DFT (PBEsol) gives CaGe4O9 (#5) a mean atomic volume of 12.1 Å³/atom.
SevenNet-0 (machine-learned potential) predicts that TiVMoCo (Imm2) has a mean atomic volume of 13.9 Å³/atom.
DFT (PBEsol) predicts that Ca4SeSF4 (Cmmm) has a mean atomic volume of 16.6 Å³/atom.
r2SCAN meta-GGA predicts that Ca2LaNbO6 (#146) has a mean atomic volume of 14.4 Å³/atom.